Formula	Symmetry	Method	Result
hexagonal Zr3Al3C5	P6_3/mmc	r2SCAN meta-GGA	volume per atom 12 Å3/atom
Na2ThCl6	P42/mnm	r²SCAN+rVV10	mass per unit volume 3.17 g/cm3; signed distance to the hull of all other phases (positive above) 28 meV/atom; energy of cohesion 4.20 eV/atom